DFT results

Crystal & Symmetry & Method & Result \\
\hline
PtPd2Ni6 & C2/m & GGA-PBEsol & DOS within ~0.2 eV of E$_F$ 1.536 states/eV per atom; spin polarization near E$_F$ -74.87 %; largest single-site spin moment (m$_{max}$) 0.736 μ_B \\
triclinic Ca$_2$CrN$_3$ & P$\bar{1}$ & GGA-PBEsol & B$_0$ 109 GPa \\